* Ba3FeSbO7 in I4mm: r2SCAN+U shear modulus μ 56 GPa, Young modulus 143 GPa
* SrNiF4 in Cmc21: r2SCAN+U cell volume per atom 13 Å3/atom
* TaMoB2 in Amm2: r²SCAN energy released on N2 uptake 3.94 eV per molecule, first-step N2 uptake by mass 2.3 %
* Ti2PdCu2 in Immm, (0 1 3) surface plane: r²SCAN work function Φ 4.6 eV